Simulation summary

Sr$_{2}$CaAg$_{2}$ [P4/mbm], neutral missing Ca atom, 30-atom cell, from the pure elements by PBEsol => E$_{f}$ 0.98 eV
Au2CuIn [I4/mmm] by r2SCAN => density of states within about 0.2 eV of the Fermi energy 0.265 states/eV per atom, mean carrier speed at the Fermi energy 13.94 10⁵ m/s
RuCu$_{6}$Ni$_{2}$ [Immm] by HSE06 (remark: doubtful) => cell volume per atom 12.3 Å³/atom
Sc$_{3}$VIr$_{12}$ [Im$\bar{3}$m] by PBEsol => calculated bandgap 0.00 eV
Al3B2As5 [R3m], (11-20) surface, 7.5 Å film by HSE06 => calculated bandgap 1.42 eV
Nb$_{3}$MnSe$_{6}$ [P6$_{3}$22], substitutional I on the Se site, 1 in 24 by r2SCAN => density of states within about 0.4 eV of the Fermi energy 0.336 states/eV per atom, degree of spin polarisation around E$_{F}$ 37.49 %, total spin magnetic moment of the cell 18.06 μ_B, max. atomic spin moment m$_{s}$ 4.345 μ_B
Zr$_{3}$S$_{2}$Se$_{4}$ [P3m1], substitutional P on the S site (site 2 of 2), 12.5% P by BEEF-vdW (remark: doubtful: the moment doesn't fit the electron count, so bands are partly filled on this k-mesh) => total spin magnetic moment of the cell 0.522 μ_B, max. atomic spin moment m$_{s}$ 0.060 μ_B
Sr$_{2}$Zn$_{3}$Ga$_{4}$Ge [P$\bar{4}$m2], neutral Sr-on-Zn antisite defect (4-fold site), 30-atom cell, from the pure elements by PBEsol => E$_{f}$ 1.11 eV
Cs2U2O7 [C2/m], neutral O vacancy (3-fold site), 33-atom cell by PBEsol (remark: doubtful) => total spin magnetic moment of the cell 2 μ_B
Mg$_{2}$ZrO$_{4}$ [C2/m], neutral missing Mg atom, 42-atom cell, from the pure elements by LAK (remark: doubtful: it includes the strain energy of another functional's geometry) => E$_{f}$ 8.96 eV
MnNi3 [P63/mmc], (0001) surface, 8.1 Å film by AM05 => WF 4.53 eV
Ag$_{3}$CuAl$_{3}$ (110) surface [I4mm], 10.5 Å film by SG4 (remark: doubtful: the k-mesh, or the interpolation on it, may be too coarse) => WF 4.37 eV
TiCuAl$_{6}$ [P4/mmm], substitutional Mg on the Ti site, 1 in 4 by SG4 => density of states within about 0.4 eV of the Fermi energy 0.460 states/eV per atom
BaY$_{3}$Ru, slab cut parallel to the (001) plane, about 13 Å thick (on the ordered crystal's own axes) by r2SCAN => WF 2.74 eV
MgHgZnTe3 [Cm], (010) surface, 6.7 Å film by PBEsol+D3 (remark: doubtful: it includes the strain energy of another functional's geometry) => surface energy γ 0.48 J/m²
Hf$_{2}$Pd$_{9}$Bi [P4/mmm], neutral Bi-on-Pd antisite defect (site 1 of 4), 24-atom cell, from the pure elements by PET-OMAD-S (machine-learned potential) (remark: doubtful: the cell, or its vacuum, may be too small for this result) => E$_{f}$ 2.41 eV
Sc$_{6}$NiGa$_{2}$ [P$\bar{6}$2m], neutral missing Sc atom (13-fold site), 27-atom cell, from the pure elements by PET-OMat-S (machine-learned potential) => E$_{f}$ 1.89 eV
Rb$_{3}$Te$_{2}$Se [P3] by SevenNet-0+D3(BJ) (machine-learned potential) (remark: doubtful: it relaxed to a cell whose proportions differ from the given one's by over 8%) => polycrystalline transverse sound velocity 1.574 km/s, Θ$_{D}$ (elastic) 150.8 K
In$_{4}$N$_{2}$PAs [P1] by HSE06 => density of states within about 0.4 eV of the Fermi energy 0.092 states/eV per atom
tetragonal ErCu2Si2 (100) surface [I4/mmm], 5.9 Å film by HSE06 => degree of spin polarisation around E$_{F}$ 9.36 %, max. atomic spin moment m$_{s}$ 3.033 μ_B
MgInBi (110) surface [F$\bar{4}$3m], 7.4 Å film by PBEsol => WF 4.02 eV
Li3SbNi2O6 [C2/m], (010) surface, 4.5 Å film by r2SCAN+SOC (remark: doubtful: it includes the strain energy of another functional's geometry) => surface energy γ 1.51 J/m²
NiAu$_{4}$Cu$_{2}$ [I4/mmm] by WC => density of states within about 0.4 eV of the Fermi energy 0.478 states/eV per atom
Sb$_{4}$Se$_{3}$Te$_{3}$, nanosheet by TPSS (remark: doubtful) => IP 5.22 eV
Zr4Se3Te5 [Pm], sheet, 2 layers by r2SCAN+D3(BJ) => WF 5.00 eV
rock-salt neptunium nitride by HISS (remark: doubtful: the cells may be in different spin or electronic states, so their differences needn't come from the stated change) => max. atomic spin moment m$_{s}$ 2.812 μ_B; vs expt.: ordered moment 1.4 μB (for Np)
CaMnF$_{6}$ [Fm$\bar{3}$m] by PBEsol (remark: without LO-TO splitting) => ω$_{max}$(Γ) 643 1/cm
MgMoN2 [P63/mmc] by GW (G0W0 from r2SCAN) => calculated largest energy gap near the Fermi level 1.332 eV, calculated energy gap between occupied and unoccupied states 1.332 eV
Bi$_{2}$Sb$_{4}$S$_{3}$Te$_{6}$ [Cm], nanosheet, 2 layers by PET-OMat-S+D3(BJ) (machine-learned potential) => cleavage energy E$_{cl}$ 0.38 J/m²
Co$_{2}$IrNi$_{3}$GeSi$_{5}$ [Pmm2] by PBEsol => formation energy per atom -0.45 eV atom⁻¹
Zr$_{6}$AlGa$_{2}$N$_{3}$ [C2/m] by LDA (remark: doubtful: it includes the strain energy of another functional's geometry) => formation energy per atom -1.33 eV atom⁻¹
GaAl3N2P2 [P3m1], (11-20) surface, 5.2 Å film by HSE06 => EA 3.70 eV